Relaxed structures from a DFT study of Ni at the coincidence interface of Cu(111) with two sheets of graphene

They can include metastable forms and reference structures, such as a clean host or a free molecule. Learned potentials proposed many of the starting structures, and made any amorphous part.

A periodic cell (Cu107Ni), relaxed in r2SCAN+rVV10:
108
Lattice="10.6787 0 0 0 10.6787 0 0 0 10.6787" pbc="T T T"
Cu -0.001 0 0
Cu 3.559 0 0
Ni 7.118 0 0
Cu 1.78 1.78 0
Cu 5.347 1.771 0
Cu 8.889 1.771 0
Cu 3.562 3.556 0
Cu 7.118 3.56 0
Cu 10.675 3.557 0
Cu 1.779 5.339 0
Cu 5.339 5.339 0
Cu 8.898 5.339 0
Cu 3.562 7.122 0
Cu 7.119 7.119 0
Cu 10.676 7.122 0
Cu 1.779 8.899 0
Cu 5.348 8.907 0.001
Cu 8.89 8.908 0
Cu 1.78 0 1.78
Cu 5.347 0 1.771
Cu 8.889 0 1.77
Cu 3.561 1.778 1.778
Cu 7.117 1.771 1.77
Cu 10.676 1.778 1.778
Cu 1.779 3.558 1.779
Cu 5.34 3.557 1.778
Cu 8.896 3.557 1.778
Cu 3.559 5.339 1.779
Cu 7.119 5.339 1.78
Cu 10.677 5.339 1.779
Cu 1.779 7.12 1.779
Cu 5.34 7.121 1.778
Cu 8.896 7.121 1.778
Cu 3.561 8.9 1.778
Cu 7.118 8.907 1.771
Cu 10.676 8.901 1.778
Cu 3.562 0 3.557
Cu 7.118 0 3.559
Cu 10.675 0 3.557
Cu 1.779 1.779 3.559
Cu 5.341 1.778 3.558
Cu 8.896 1.778 3.557
Cu 3.56 3.558 3.559
Cu 7.118 3.556 3.557
Cu 10.677 3.559 3.559
Cu 1.779 5.339 3.559
Cu 5.339 5.339 3.559
Cu 8.898 5.339 3.559
Cu 3.56 7.12 3.559
Cu 7.118 7.122 3.557
Cu 10.677 7.12 3.559
Cu 1.779 8.899 3.559
Cu 5.341 8.9 3.558
Cu 8.896 8.901 3.557
Cu 1.779 0 5.34
Cu 5.339 0 5.34
Cu 8.898 0 5.339
Cu 3.56 1.779 5.34
Cu 7.118 1.78 5.34
Cu 10.677 1.779 5.339
Cu 1.779 3.559 5.339
Cu 5.34 3.558 5.34
Cu 8.898 3.559 5.339
Cu 3.56 5.339 5.34
Cu 7.119 5.339 5.339
Cu 10.677 5.339 5.339
Cu 1.779 7.119 5.34
Cu 5.34 7.12 5.34
Cu 8.898 7.12 5.339
Cu 3.561 8.899 5.34
Cu 7.119 8.899 5.339
Cu 10.677 8.899 5.339
Cu 3.562 0 7.122
Cu 7.119 -0.001 7.12
Cu 10.675 0 7.122
Cu 1.779 1.779 7.12
Cu 5.341 1.777 7.122
Cu 8.896 1.778 7.121
Cu 3.56 3.558 7.12
Cu 7.119 3.557 7.122
Cu 10.677 3.558 7.12
Cu 1.779 5.339 7.12
Cu 5.34 5.339 7.12
Cu 8.898 5.34 7.12
Cu 3.56 7.12 7.12
Cu 7.119 7.122 7.122
Cu 10.677 7.12 7.12
Cu 1.779 8.899 7.12
Cu 5.341 8.9 7.122
Cu 8.897 8.9 7.121
Cu 1.779 0 8.899
Cu 5.348 -0.001 8.909
Cu 8.89 0 8.908
Cu 3.561 1.778 8.9
Cu 7.119 1.771 8.908
Cu 10.676 1.778 8.901
Cu 1.78 3.558 8.899
Cu 5.341 3.557 8.901
Cu 8.897 3.558 8.9
Cu -0.001 5.339 8.899
Cu 3.56 5.339 8.9
Cu 7.118 5.34 8.899
Cu 1.78 7.12 8.9
Cu 5.341 7.122 8.901
Cu 8.897 7.121 8.901
Cu 3.561 8.901 8.901
Cu 7.12 8.907 8.908
Cu 10.676 8.9 8.901

A periodic cell (Cu108Ni), relaxed in r2SCAN+rVV10:
109
Lattice="10.6787 0 0 0 10.6787 0 0 0 10.6787" pbc="T T T"
Cu 0.082 0.022 0.083
Cu 3.476 0.02 0.082
Cu 5.356 0.023 1.779
Cu 8.88 0.024 1.778
Ni 1.781 1.014 1.775
Cu 7.117 1.807 1.779
Cu 3.786 1.949 1.779
Cu 10.453 1.95 1.78
Cu 1.779 3.55 1.778
Cu 5.41 3.644 1.779
Cu 8.825 3.643 1.778
Cu 3.562 5.357 1.778
Cu 7.118 5.354 1.778
Cu 10.673 5.355 1.778
Cu 1.777 7.145 1.778
Cu 5.416 7.065 1.778
Cu 8.819 7.064 1.778
Cu 3.816 8.767 1.778
Cu 10.416 8.767 1.776
Cu 7.119 8.911 1.778
Cu 1.776 9.623 1.782
Cu 0.082 0.02 3.475
Cu 3.474 0.02 3.474
Cu 7.118 0.02 3.562
Cu 5.364 1.797 3.588
Cu 8.873 1.798 3.588
Cu 3.586 3.613 3.587
Cu 7.118 3.577 3.586
Cu 10.649 3.614 3.588
Cu 1.778 5.357 3.562
Cu 5.356 5.356 3.585
Cu 8.879 5.356 3.585
Cu 3.587 7.104 3.588
Cu 7.118 7.134 3.587
Cu 10.648 7.105 3.587
Cu 5.37 8.919 3.595
Cu 8.866 8.918 3.595
Cu 1.776 1.948 3.784
Cu 1.779 8.768 3.821
Cu 5.323 0.021 5.323
Cu 8.912 0.02 5.324
Cu 1.778 0.024 5.356
Cu 3.587 1.797 5.362
Cu 7.118 1.783 5.351
Cu 10.648 1.797 5.364
Cu 1.778 3.643 5.41
Cu 5.354 3.571 5.354
Cu 8.881 3.571 5.354
Cu 3.584 5.355 5.357
Cu 7.117 5.356 5.357
Cu 10.651 5.356 5.358
Cu 1.778 7.065 5.417
Cu 5.355 7.14 5.355
Cu 8.881 7.14 5.356
Cu 3.596 8.92 5.37
Cu 7.118 8.932 5.355
Cu 10.64 8.919 5.371
Cu 3.561 0.02 7.118
Cu 7.118 0.02 7.117
Cu 10.674 0.02 7.118
Cu 1.778 1.807 7.118
Cu 5.351 1.783 7.117
Cu 8.884 1.783 7.118
Cu 3.585 3.577 7.117
Cu 7.118 3.566 7.118
Cu 10.65 3.577 7.118
Cu 1.778 5.354 7.118
Cu 5.356 5.355 7.117
Cu 8.879 5.354 7.118
Cu 3.587 7.134 7.118
Cu 7.118 7.146 7.118
Cu 10.648 7.134 7.118
Cu 1.778 8.911 7.118
Cu 5.354 8.933 7.118
Cu 8.881 8.933 7.118
Cu 1.779 3.644 8.824
Cu 1.778 7.065 8.819
Cu 1.778 0.023 8.879
Cu 5.324 0.02 8.911
Cu 8.912 0.021 8.912
Cu 3.588 1.797 8.871
Cu 7.118 1.783 8.884
Cu 10.647 1.797 8.871
Cu 5.353 3.571 8.881
Cu 8.882 3.57 8.882
Cu 3.584 5.355 8.878
Cu 7.118 5.354 8.878
Cu 10.651 5.355 8.878
Cu 5.355 7.14 8.88
Cu 8.88 7.14 8.88
Cu 3.594 8.919 8.865
Cu 7.118 8.932 8.881
Cu 10.641 8.919 8.866
Cu 1.779 1.948 10.448
Cu 1.779 8.769 10.418
Cu 5.364 1.798 10.648
Cu 8.872 1.797 10.649
Cu 3.586 3.612 10.648
Cu 7.117 3.577 10.649
Cu 10.649 3.613 10.648
Cu 3.587 7.104 10.647
Cu 7.117 7.134 10.647
Cu 10.648 7.103 10.647
Cu 5.369 8.918 10.64
Cu 8.866 8.919 10.639
Cu 7.117 0.02 10.674
Cu 1.779 5.356 10.674
Cu 5.356 5.355 10.65
Cu 8.878 5.355 10.65

A periodic cell (C52Cu83Ni), relaxed in r2SCAN+rVV10 with the first 38 atoms held:
136
Lattice="7.5521 4.3602 0 -7.5521 4.3602 0 0 0 22.0995" pbc="T T T"
C -0.976 0.972 15.995
C 1.734 1.643 15.992
C 3.09 1.979 15.993
C -0.589 2.314 15.988
C 0.766 2.649 15.987
C -2.912 2.985 15.992
C -1.557 3.321 15.987
C 3.477 3.32 15.992
C -5.236 3.655 15.992
C 4.833 3.656 15.995
C -3.881 3.991 15.993
C 1.154 3.991 15.98
C 2.509 4.326 15.987
C -6.204 4.662 15.993
C -1.17 4.662 15.98
C 0.186 4.997 15.978
C 5.22 4.997 15.995
C -3.493 5.333 15.992
C -2.138 5.668 15.987
C 2.897 5.668 15.988
C 4.252 6.003 15.995
C 0.573 6.339 15.98
C 1.929 6.674 15.987
C -1.75 7.01 15.988
C -0.395 7.345 15.987
C -0.008 8.686 15.992
Cu -1.072 1.363 19.25
Cu 5.219 3.543 19.25
Cu 3.962 5.725 19.25
Cu 1.446 1.365 19.251
Cu -4.851 3.544 19.251
Cu -2.331 3.541 19.253
Cu 0.188 3.544 19.256
Cu 2.705 3.545 19.253
Cu -3.59 5.722 19.251
Cu -1.074 5.722 19.256
Cu 1.443 5.726 19.256
Cu 0.183 7.905 19.253
Cu -2.328 2.092 1.233
Cu 0.19 2.093 1.234
Cu 2.707 2.092 1.234
Cu -6.104 4.273 1.234
Cu -3.587 4.272 1.234
Cu -1.07 4.272 1.234
Cu 1.448 4.274 1.235
Cu 3.966 4.273 1.233
Cu 6.483 4.273 1.233
Cu -2.328 6.452 1.234
Cu 0.189 6.453 1.235
Cu 2.706 6.453 1.234
Cu -1.069 1.364 3.288
Cu 1.447 1.365 3.288
Cu -4.847 3.546 3.288
Cu -2.329 3.545 3.286
Cu 0.188 3.546 3.287
Cu 2.706 3.546 3.286
Cu 5.223 3.545 3.285
Cu -3.589 5.724 3.288
Cu -1.071 5.725 3.286
Cu 1.446 5.728 3.289
Cu 3.964 5.725 3.285
Cu 0.188 7.906 3.288
Cu 0.195 0.635 5.346
Cu -3.587 2.818 5.337
Cu -1.068 2.818 5.338
Cu 1.448 2.821 5.338
Cu 3.963 2.817 5.338
Cu -4.854 4.995 5.347
Cu -2.331 4.997 5.339
Cu 0.188 5.001 5.34
Cu 2.705 5.001 5.338
Cu 5.225 4.998 5.337
Cu -1.072 7.178 5.337
Cu 1.446 7.187 5.347
Cu -2.328 2.095 7.38
Cu 0.197 2.085 7.381
Cu 2.706 2.086 7.382
Ni -6.101 4.275 7.391
Cu -3.594 4.275 7.382
Cu -1.067 4.274 7.384
Cu 1.45 4.273 7.384
Cu 3.967 4.274 7.38
Cu 6.495 4.275 7.379
Cu -2.324 6.454 7.382
Cu 0.197 6.462 7.383
Cu 2.702 6.463 7.381
Cu -1.073 1.371 9.409
Cu 1.45 1.364 9.399
Cu -4.85 3.549 9.4
Cu -2.331 3.547 9.413
Cu 0.19 3.545 9.415
Cu 2.709 3.543 9.413
Cu 5.228 3.547 9.409
Cu -3.58 5.728 9.416
Cu -1.066 5.728 9.415
Cu 1.449 5.721 9.415
Cu 3.963 5.727 9.409
Cu 0.195 7.912 9.398
C 0.409 1.332 12.678
C 1.764 1.667 12.673
C -1.915 2.003 12.69
C -0.559 2.338 12.683
C -4.238 2.674 12.68
C -2.883 3.009 12.683
C 2.151 3.009 12.677
C 3.506 3.345 12.684
C -5.207 3.68 12.671
C -0.172 3.68 12.676
C 1.183 4.016 12.676
C 6.217 4.015 12.689
C -7.531 4.35 12.68
C -2.496 4.351 12.677
C -1.14 4.686 12.676
C 3.894 4.687 12.69
C -4.82 5.022 12.671
C 5.25 5.022 12.694
C -3.464 5.357 12.674
C 1.57 5.357 12.675
C 2.926 5.693 12.683
C -0.754 6.028 12.676
C 0.602 6.363 12.674
C -3.077 6.699 12.682
C -1.722 7.034 12.684
C 0.989 7.705 12.673
Cu 0.185 0.637 21.285
Cu -3.592 2.816 21.285
Cu -1.074 2.816 21.286
Cu 1.445 2.817 21.287
Cu 3.961 2.816 21.285
Cu -4.85 4.997 21.285
Cu -2.333 4.996 21.286
Cu 0.185 4.997 21.288
Cu 2.703 4.997 21.286
Cu 5.22 4.997 21.283
Cu -1.075 7.177 21.286
Cu 1.443 7.178 21.286

A periodic cell (C52Cu83Ni), relaxed in r2SCAN+rVV10 with the first 38 atoms held:
136
Lattice="7.5521 4.3602 0 -7.5521 4.3602 0 0 0 22.0995" pbc="T T T"
C -0.976 0.972 15.995
C 1.734 1.643 15.992
C 3.09 1.979 15.993
C -0.589 2.314 15.988
C 0.766 2.649 15.987
C -2.912 2.985 15.992
C -1.557 3.321 15.987
C 3.477 3.32 15.992
C -5.236 3.655 15.992
C 4.833 3.656 15.995
C -3.881 3.991 15.993
C 1.154 3.991 15.98
C 2.509 4.326 15.987
C -6.204 4.662 15.993
C -1.17 4.662 15.98
C 0.186 4.997 15.978
C 5.22 4.997 15.995
C -3.493 5.333 15.992
C -2.138 5.668 15.987
C 2.897 5.668 15.988
C 4.252 6.003 15.995
C 0.573 6.339 15.98
C 1.929 6.674 15.987
C -1.75 7.01 15.988
C -0.395 7.345 15.987
C -0.008 8.686 15.992
Cu -1.072 1.363 19.25
Cu 5.219 3.543 19.25
Cu 3.962 5.725 19.25
Cu 1.446 1.365 19.251
Cu -4.851 3.544 19.251
Cu -2.331 3.541 19.253
Cu 0.188 3.544 19.256
Cu 2.705 3.545 19.253
Cu -3.59 5.722 19.251
Cu -1.074 5.722 19.256
Cu 1.443 5.726 19.256
Cu 0.183 7.905 19.253
Cu -2.328 2.093 1.233
Cu 0.19 2.094 1.234
Cu 2.708 2.092 1.234
Cu -6.104 4.274 1.234
Cu -3.587 4.273 1.234
Cu -1.069 4.273 1.235
Cu 1.449 4.273 1.235
Cu 3.966 4.273 1.233
Cu 6.483 4.274 1.233
Cu -2.327 6.453 1.234
Cu 0.189 6.453 1.235
Cu 2.706 6.453 1.234
Cu -1.07 1.369 3.288
Cu 1.448 1.366 3.286
Cu -4.847 3.546 3.286
Cu -2.329 3.546 3.288
Cu 0.189 3.546 3.289
Cu 2.707 3.546 3.286
Cu 5.224 3.546 3.286
Cu -3.585 5.724 3.289
Cu -1.07 5.726 3.289
Cu 1.446 5.725 3.289
Cu 3.964 5.726 3.285
Cu 0.188 7.907 3.286
Cu 0.189 0.642 5.338
Cu -3.589 2.818 5.337
Cu -1.07 2.828 5.347
Cu 1.45 2.819 5.338
Cu 3.967 2.818 5.338
Cu -4.844 4.999 5.339
Cu -2.322 4.995 5.347
Cu 0.182 4.995 5.348
Cu 2.704 4.999 5.338
Cu 5.224 5.002 5.337
Cu -1.07 7.181 5.338
Cu 1.445 7.179 5.339
Cu -2.32 2.103 7.379
Cu 0.187 2.104 7.381
Cu 2.709 2.095 7.383
Cu -6.101 4.276 7.383
Cu -3.575 4.275 7.382
Ni -1.066 4.275 7.392
Cu 1.442 4.276 7.383
Cu 3.969 4.274 7.38
Cu 6.486 4.274 7.381
Cu -2.32 6.445 7.381
Cu 0.188 6.447 7.383
Cu 2.71 6.456 7.383
Cu -1.068 1.365 9.41
Cu 1.449 1.371 9.415
Cu -4.844 3.548 9.415
Cu -2.325 3.55 9.399
Cu 2.709 3.546 9.413
Cu 5.229 3.545 9.409
Cu 0.187 3.551 9.4
Cu -3.588 5.729 9.416
Cu -1.066 5.723 9.4
Cu 1.454 5.729 9.416
Cu 3.967 5.727 9.409
Cu 0.192 7.909 9.413
C 0.366 1.309 12.682
C 1.721 1.645 12.677
C -1.958 1.98 12.688
C -0.603 2.316 12.682
C -4.282 2.652 12.682
C -2.926 2.987 12.682
C 2.108 2.987 12.678
C 3.463 3.323 12.684
C -5.25 3.658 12.677
C -0.215 3.657 12.673
C 1.14 3.993 12.675
C 6.174 3.993 12.69
C -2.539 4.328 12.675
C -1.184 4.664 12.672
C 3.851 4.664 12.69
C -4.863 4.999 12.676
C 5.207 4.999 12.694
C -3.507 5.335 12.675
C 1.527 5.335 12.675
C 2.883 5.67 12.684
C -0.797 6.005 12.674
C 0.559 6.341 12.675
C -3.121 6.676 12.681
C -1.765 7.012 12.683
C 0.946 7.682 12.678
C -0.022 8.688 12.684
Cu 0.185 0.638 21.285
Cu -3.592 2.816 21.285
Cu -1.074 2.816 21.286
Cu 1.445 2.817 21.287
Cu 3.962 2.816 21.285
Cu -4.85 4.997 21.285
Cu -2.333 4.996 21.286
Cu 0.185 4.997 21.289
Cu 2.703 4.997 21.286
Cu 5.22 4.997 21.283
Cu -1.074 7.178 21.286
Cu 1.443 7.178 21.286

A periodic cell (C52Cu83Ni), relaxed in r2SCAN+rVV10 with the first 38 atoms held:
136
Lattice="7.5521 4.3602 0 -7.5521 4.3602 0 0 0 22.0995" pbc="T T T"
C -0.976 0.972 15.995
C 1.734 1.643 15.992
C 3.09 1.979 15.993
C -0.589 2.314 15.988
C 0.766 2.649 15.987
C -2.912 2.985 15.992
C -1.557 3.321 15.987
C 3.477 3.32 15.992
C -5.236 3.655 15.992
C 4.833 3.656 15.995
C -3.881 3.991 15.993
C 1.154 3.991 15.98
C 2.509 4.326 15.987
C -6.204 4.662 15.993
C -1.17 4.662 15.98
C 0.186 4.997 15.978
C 5.22 4.997 15.995
C -3.493 5.333 15.992
C -2.138 5.668 15.987
C 2.897 5.668 15.988
C 4.252 6.003 15.995
C 0.573 6.339 15.98
C 1.929 6.674 15.987
C -1.75 7.01 15.988
C -0.395 7.345 15.987
C -0.008 8.686 15.992
Cu -1.072 1.363 19.25
Cu 5.219 3.543 19.25
Cu 3.962 5.725 19.25
Cu 1.446 1.365 19.251
Cu -4.851 3.544 19.251
Cu -2.331 3.541 19.253
Cu 0.188 3.544 19.256
Cu 2.705 3.545 19.253
Cu -3.59 5.722 19.251
Cu -1.074 5.722 19.256
Cu 1.443 5.726 19.256
Cu 0.183 7.905 19.253
Cu -2.328 2.092 1.233
Cu 0.19 2.093 1.234
Cu 2.707 2.093 1.234
Cu -6.104 4.273 1.234
Cu -3.587 4.272 1.234
Cu -1.07 4.272 1.235
Cu 1.449 4.273 1.235
Cu 3.966 4.273 1.233
Cu 6.484 4.273 1.233
Cu -2.328 6.453 1.234
Cu 0.19 6.453 1.235
Cu 2.707 6.453 1.234
Cu -1.07 1.365 3.286
Cu 1.448 1.366 3.286
Cu -4.846 3.545 3.288
Cu -2.331 3.544 3.288
Cu 0.189 3.545 3.287
Cu 2.706 3.548 3.289
Cu 5.224 3.545 3.286
Cu -3.587 5.726 3.286
Cu -1.07 5.725 3.287
Cu 1.447 5.726 3.289
Cu 3.964 5.726 3.288
Cu 0.19 7.904 3.289
Cu 0.191 0.638 5.338
Cu -3.595 2.814 5.346
Cu -1.072 2.818 5.338
Cu 1.448 2.821 5.339
Cu 3.965 2.82 5.338
Cu -4.846 5 5.338
Cu -2.33 4.997 5.339
Cu 0.187 4.998 5.339
Cu 2.706 5.007 5.347
Cu 5.225 4.998 5.337
Cu -1.068 7.178 5.339
Cu 1.454 7.175 5.347
Cu -2.335 2.095 7.379
Cu 0.193 2.095 7.382
Cu 2.71 2.092 7.383
Cu -6.097 4.265 7.382
Cu -3.589 4.265 7.382
Cu -1.065 4.275 7.384
Cu 1.456 4.282 7.383
Cu 3.962 4.282 7.379
Cu 6.485 4.275 7.381
Cu -2.325 6.453 7.383
Cu 0.201 6.455 7.383
Ni 2.709 6.455 7.391
Cu -1.07 1.369 9.409
Cu 1.451 1.366 9.415
Cu -4.845 3.541 9.4
Cu -2.325 3.549 9.414
Cu 0.192 3.548 9.415
Cu 2.71 3.54 9.414
Cu 5.227 3.548 9.41
Cu -3.585 5.724 9.415
Cu -1.066 5.727 9.415
Cu 1.453 5.728 9.401
Cu 3.962 5.727 9.395
Cu 0.188 7.911 9.414
C 0.33 1.333 12.683
C 1.685 1.669 12.677
C -1.994 2.004 12.69
C -0.638 2.34 12.686
C -4.318 2.676 12.679
C -2.962 3.011 12.683
C 2.072 3.011 12.678
C 3.428 3.347 12.683
C -5.286 3.682 12.674
C -0.251 3.681 12.678
C 1.104 4.017 12.676
C 6.138 4.017 12.69
C -2.575 4.352 12.678
C 7.494 4.352 12.684
C -1.219 4.688 12.678
C 3.815 4.688 12.688
C -4.899 5.023 12.676
C 5.171 5.023 12.694
C -3.543 5.359 12.677
C 1.491 5.359 12.673
C 2.847 5.695 12.68
C -0.833 6.029 12.676
C 0.523 6.365 12.674
C -3.156 6.7 12.682
C -1.801 7.036 12.684
C 0.91 7.706 12.676
Cu 0.185 0.638 21.285
Cu -3.592 2.816 21.285
Cu -1.074 2.816 21.286
Cu 1.445 2.817 21.287
Cu 3.962 2.816 21.285
Cu -4.85 4.997 21.285
Cu -2.333 4.996 21.286
Cu 0.185 4.997 21.289
Cu 2.703 4.997 21.286
Cu 5.22 4.996 21.283
Cu -1.074 7.177 21.286
Cu 1.443 7.178 21.287

A periodic cell (C52Cu83Ni), relaxed in r2SCAN+rVV10 with the first 38 atoms held:
136
Lattice="7.5521 4.3602 0 -7.5521 4.3602 0 0 0 22.0995" pbc="T T T"
C -0.976 0.972 15.995
C 1.734 1.643 15.992
C 3.09 1.979 15.993
C -0.589 2.314 15.988
C 0.766 2.649 15.987
C -2.912 2.985 15.992
C -1.557 3.321 15.987
C 3.477 3.32 15.992
C -5.236 3.655 15.992
C 4.833 3.656 15.995
C -3.881 3.991 15.993
C 1.154 3.991 15.98
C 2.509 4.326 15.987
C -6.204 4.662 15.993
C -1.17 4.662 15.98
C 0.186 4.997 15.978
C 5.22 4.997 15.995
C -3.493 5.333 15.992
C -2.138 5.668 15.987
C 2.897 5.668 15.988
C 4.252 6.003 15.995
C 0.573 6.339 15.98
C 1.929 6.674 15.987
C -1.75 7.01 15.988
C -0.395 7.345 15.987
C -0.008 8.686 15.992
Cu -1.072 1.363 19.25
Cu 5.219 3.543 19.25
Cu 3.962 5.725 19.25
Cu 1.446 1.365 19.251
Cu -4.851 3.544 19.251
Cu -2.331 3.541 19.253
Cu 0.188 3.544 19.256
Cu 2.705 3.545 19.253
Cu -3.59 5.722 19.251
Cu -1.074 5.722 19.256
Cu 1.443 5.726 19.256
Cu 0.183 7.905 19.253
Cu -2.328 2.092 1.233
Cu 0.19 2.093 1.234
Cu 2.707 2.092 1.234
Cu -6.104 4.273 1.234
Cu -3.587 4.272 1.234
Cu -1.069 4.273 1.235
Cu 1.449 4.273 1.234
Cu 3.966 4.273 1.233
Cu 6.483 4.273 1.234
Cu -2.327 6.453 1.234
Cu 0.19 6.454 1.235
Cu 2.707 6.453 1.234
Cu -1.07 1.366 3.288
Cu 1.446 1.365 3.288
Cu -4.846 3.545 3.286
Cu -2.328 3.546 3.286
Cu 0.189 3.546 3.287
Cu 2.707 3.546 3.286
Cu 5.224 3.546 3.287
Cu -3.587 5.725 3.286
Cu -1.07 5.728 3.289
Cu 1.448 5.726 3.287
Cu 3.967 5.724 3.288
Cu 0.189 7.906 3.288
Cu 0.182 0.635 5.346
Cu -3.586 2.818 5.338
Cu -1.069 2.821 5.338
Cu 1.447 2.818 5.339
Cu 3.964 2.818 5.337
Cu -4.847 4.998 5.338
Cu -2.328 5.001 5.339
Cu 0.189 5.001 5.34
Cu 2.708 4.998 5.339
Cu 5.231 4.995 5.345
Cu -1.07 7.187 5.347
Cu 1.449 7.179 5.338
Cu -2.321 2.086 7.379
Cu 0.19 2.087 7.381
Cu 2.712 2.095 7.383
Cu -6.11 4.276 7.382
Cu -3.584 4.274 7.383
Cu -1.066 4.273 7.384
Cu 1.452 4.275 7.384
Cu 3.978 4.275 7.38
Ni 6.487 4.275 7.389
Cu -2.319 6.461 7.381
Cu 0.187 6.463 7.383
Cu 2.708 6.456 7.383
Cu -1.067 1.365 9.394
Cu 1.455 1.372 9.416
Cu -4.846 3.547 9.415
Cu -2.328 3.545 9.413
Cu 0.19 3.547 9.415
Cu 2.712 3.546 9.414
Cu 5.232 3.549 9.396
Cu -3.582 5.727 9.415
Cu -1.066 5.723 9.416
Cu 1.449 5.728 9.415
Cu 3.963 5.728 9.41
Cu 0.189 7.912 9.398
C 0.344 1.356 12.681
C 1.699 1.692 12.676
C -1.979 2.027 12.689
C -0.624 2.363 12.684
C -4.303 2.699 12.683
C -2.947 3.034 12.685
C 2.087 3.034 12.678
C 3.442 3.369 12.683
C -5.271 3.704 12.677
C -0.237 3.704 12.678
C 1.119 4.04 12.677
C 6.153 4.04 12.686
C -2.56 4.375 12.679
C 7.509 4.375 12.681
C -1.205 4.711 12.677
C 3.829 4.711 12.688
C -4.884 5.046 12.677
C 5.185 5.046 12.691
C -3.529 5.382 12.677
C 1.506 5.382 12.677
C 2.861 5.717 12.684
C -0.818 6.052 12.675
C 0.538 6.388 12.676
C -3.142 6.723 12.68
C -1.787 7.059 12.681
C 0.925 7.729 12.677
Cu 0.185 0.637 21.285
Cu -3.592 2.817 21.285
Cu -1.074 2.816 21.286
Cu 1.445 2.817 21.286
Cu 3.961 2.816 21.285
Cu -4.85 4.997 21.285
Cu -2.333 4.996 21.286
Cu 0.185 4.997 21.288
Cu 2.703 4.997 21.286
Cu 5.22 4.997 21.283
Cu -1.074 7.178 21.286
Cu 1.443 7.178 21.287

A periodic cell (C52Cu83Ni), relaxed in r2SCAN+rVV10 with the first 38 atoms held:
136
Lattice="7.5521 4.3602 0 -7.5521 4.3602 0 0 0 22.0995" pbc="T T T"
C -0.976 0.972 15.995
C 1.734 1.643 15.992
C 3.09 1.979 15.993
C -0.589 2.314 15.988
C 0.766 2.649 15.987
C -2.912 2.985 15.992
C -1.557 3.321 15.987
C 3.477 3.32 15.992
C -5.236 3.655 15.992
C 4.833 3.656 15.995
C -3.881 3.991 15.993
C 1.154 3.991 15.98
C 2.509 4.326 15.987
C -6.204 4.662 15.993
C -1.17 4.662 15.98
C 0.186 4.997 15.978
C 5.22 4.997 15.995
C -3.493 5.333 15.992
C -2.138 5.668 15.987
C 2.897 5.668 15.988
C 4.252 6.003 15.995
C 0.573 6.339 15.98
C 1.929 6.674 15.987
C -1.75 7.01 15.988
C -0.395 7.345 15.987
C -0.008 8.686 15.992
Cu -1.072 1.363 19.25
Cu 5.219 3.543 19.25
Cu 3.962 5.725 19.25
Cu 1.446 1.365 19.251
Cu -4.851 3.544 19.251
Cu -2.331 3.541 19.253
Cu 0.188 3.544 19.256
Cu 2.705 3.545 19.253
Cu -3.59 5.722 19.251
Cu -1.074 5.722 19.256
Cu 1.443 5.726 19.256
Cu 0.183 7.905 19.253
Cu -2.327 2.093 1.234
Cu 0.19 2.092 1.234
Cu 2.708 2.093 1.234
Cu -6.103 4.273 1.234
Cu -3.587 4.273 1.234
Cu -1.069 4.273 1.234
Cu 1.45 4.273 1.234
Cu 3.967 4.273 1.234
Cu 6.484 4.272 1.234
Cu -2.327 6.453 1.234
Cu 0.19 6.453 1.235
Cu 2.708 6.453 1.234
Cu -1.069 1.364 3.286
Cu 1.448 1.364 3.287
Cu -4.846 3.545 3.29
Cu -2.329 3.546 3.287
Cu 0.19 3.545 3.285
Cu 2.709 3.546 3.287
Cu 5.224 3.545 3.289
Cu -3.587 5.725 3.289
Cu -1.07 5.726 3.287
Cu 1.449 5.726 3.287
Cu 3.966 5.726 3.288
Cu 0.189 7.905 3.289
Cu 0.191 0.639 5.343
Cu -3.586 2.819 5.344
Cu -1.07 2.818 5.335
Cu 1.45 2.818 5.335
Cu 3.966 2.818 5.344
Cu -4.845 4.999 5.344
Cu -2.327 4.998 5.343
Cu 0.19 5 5.336
Cu 2.707 4.998 5.343
Cu 5.225 4.999 5.343
Cu -1.069 7.178 5.344
Cu 1.448 7.178 5.345
Cu -2.323 2.094 7.388
Cu 0.194 2.098 7.382
Cu 2.711 2.094 7.39
Cu -6.1 4.277 7.393
Cu -3.581 4.273 7.393
Cu -1.062 4.271 7.383
Cu 1.449 4.272 7.383
Cu 3.968 4.272 7.391
Cu 6.488 4.276 7.391
Cu -2.322 6.451 7.393
Cu 0.194 6.453 7.391
Cu 2.708 6.453 7.393
Cu -1.057 1.381 9.42
Cu 1.441 1.381 9.424
Cu -4.845 3.546 9.423
Cu -2.311 3.547 9.424
Ni 0.192 3.547 9.357
Cu 2.695 3.547 9.424
Cu 5.229 3.545 9.417
Cu -3.587 5.727 9.425
Cu -1.059 5.71 9.425
Cu 1.445 5.709 9.426
Cu 3.971 5.726 9.42
Cu 0.193 7.904 9.423
C 0.36 1.316 12.679
C 1.715 1.652 12.674
C -1.963 1.987 12.687
C -0.608 2.322 12.676
C -4.287 2.658 12.682
C -2.931 2.994 12.682
C 2.103 2.994 12.673
C 3.458 3.329 12.682
C -5.256 3.664 12.676
C -0.221 3.664 12.663
C 1.134 4 12.665
C 6.169 3.999 12.689
C -2.544 4.335 12.674
C -1.189 4.671 12.668
C 3.845 4.671 12.688
C -4.869 5.006 12.675
C 5.201 5.006 12.693
C -3.513 5.342 12.674
C 1.522 5.342 12.671
C 2.877 5.677 12.682
C -0.802 6.012 12.672
C 0.553 6.347 12.674
C -3.126 6.683 12.68
C -1.771 7.018 12.682
C 0.941 7.689 12.678
C -0.028 8.695 12.683
Cu 0.185 0.637 21.285
Cu -3.592 2.817 21.285
Cu -1.074 2.816 21.286
Cu 1.445 2.816 21.286
Cu 3.962 2.816 21.285
Cu -4.85 4.997 21.285
Cu -2.333 4.996 21.287
Cu 0.185 4.997 21.288
Cu 2.703 4.997 21.286
Cu 5.22 4.996 21.283
Cu -1.074 7.177 21.286
Cu 1.443 7.177 21.287
